With r²SCAN+rVV10, we obtain for C2H6N4O4PRb (Fdd2) (at 300 K) a four phonon percent of heat carrying phonons scattering of 10 and a tunnelling percent of conductivity of 31. With r²SCAN + spin-orbit coupling, we obtain for conduction electrons in AsTeY (Pnma) (remark: The undoped crystal's own electrons and holes change the coefficient by 10 μV/K or more up to 10²⁰ per cm³ at 300 K, up to 10²⁰ at 600 K and up to 10²⁰ at 900 K, and the second set's often at heavier doping and lower temperature too. Those values hang on the overlap, and on giving electrons and holes the same relaxation time. r2SCAN can close a real gap. HSE06 gives these bands no gap) a highest power factor over relaxation time (300 K) of 6.7 ×10¹⁰ W/(m K² s), a highest power factor over relaxation time (600 K) of 19 ×10¹⁰ W/(m K² s) and a highest power factor over relaxation time (900 K) of 39 ×10¹⁰ W/(m K² s). With DFT-HSE06, we obtain for a defect pair of a Si substitutional on Al and a vacant O site in theta-alumina a metastable transition level above valence band (+2/+1) of 1.90 eV, a metastable transition level below conduction band (+2/+1) of 4.67 eV, a metastable transition level above valence band (-2/-3) of 6.21 eV and a metastable transition level below conduction band (-2/-3) of 0.37 eV. Calculations on P63/m Si3N4(10-10) on Fm-3m PbS(100) with r²SCAN+rVV10 with HSE06 band edges (remark: this method missed its lab check) yield a conduction offset (film less substrate) of 3.11 eV. Calculations on an O interstitial in MgO5Sn2 (Cmcm) (at the allowed chemical potentials that minimize its formation energy) with r²SCAN with HSE06 band edges yield a formation energy with Fermi level at valence band top (charge +2) of 0.61 eV. Calculations on MnCoPtZn (F-43m) with r²SCAN + spin-orbit coupling yield a magnetic anisotropy constant of 1.44 MJ/m³ and a magnetic anisotropy energy of 0.24 meV per magnetic atom. With DFT-HSE06, we obtain for an O interstitial in GeO6Se2 (Pa-3) a transition level above valence band (+2/+1) of 0.56 eV and a transition level below conduction band (+2/+1) of 4.53 eV. Calculations on the Tl(0001)/ZnO(10−10) (wurtzite type) interface with r²SCAN+rVV10 (remark: this method failed a lab check: a work of adhesion's change between two substrates) yield a contact angle of 53 degrees. With DFT-r2SCAN, we obtain for B2Ni2Sc (I4/mmm) a mean spins with what they induce (Ni) of 0.18 μB. Calculations on IrTiV2 (P42/mmc) with DFT-r2SCAN yield an elastic constant (C33) of 370 GPa. Calculations on AlBa2Ge (P21/m) with DFT-r2SCAN yield a net moment of 0.00 μB per atom. Calculations on CdCu2GeS2Se2 (C2) with DFT-r2SCAN yield a rms displacement along one axis at 298 K (Cu) of 0.133 Å, a rms displacement along one axis at 298 K (Cd) of 0.125 Å, a rms displacement along one axis at 298 K (Ge) of 0.091 Å, a rms displacement along one axis at 298 K (Se) of 0.101 Å and a rms displacement along one axis at 298 K (S) of 0.100 Å. Calculations on Na2O3Pt (Fddd) with r²SCAN + spin-orbit coupling yield a undoped Seebeck coefficient (a, 900 K) of -682 μV/K, a undoped Seebeck coefficient (b, 900 K) of -586 μV/K and a undoped Seebeck coefficient (c, 900 K) of -678 μV/K. With DFT-r2SCAN, we obtain for strontium tantalum oxynitride (Cc) a rms displacement at 298 K (Sr, a) of 0.087 Å, a rms displacement at 298 K (Sr, b) of 0.080 Å, a rms displacement at 298 K (Sr, c) of 0.086 Å, a rms displacement at 298 K (Ta, a) of 0.052 Å, a rms displacement at 298 K (Ta, b) of 0.054 Å and a rms displacement at 298 K (Ta, c) of 0.054 Å. With r²SCAN + spin-orbit coupling, we obtain for VNi15Sb4 (P4/mmm) a magnetic anisotropy constant of 0.23 MJ/m³ and a magnetic anisotropy energy of 0.040 meV per magnetic atom. Calculations on MgPt2Ti2 (P4/mbm) with DFT-r2SCAN yield a field gradient Vzz (Pt) of 18.2 ×10²¹ V/m² and a field gradient's asymmetry (Pt) of 0.47.